First-principles data

CuIn₂AsTe₂ [Imm2] by r²SCAN+rVV10 → shear modulus 22 GPa, Young's modulus 57 GPa
Co₂AsTe₂ [P6₃/mmc] by r2SCAN → shear modulus 16 GPa, Young's modulus 41 GPa
LiZnPS4 [I-4] by r²SCAN+rVV10 → shear modulus 17 GPa, Young's modulus 44 GPa
YZrSb [I4/mmm] by PBEsol → shear modulus 45 GPa, Young's modulus 115 GPa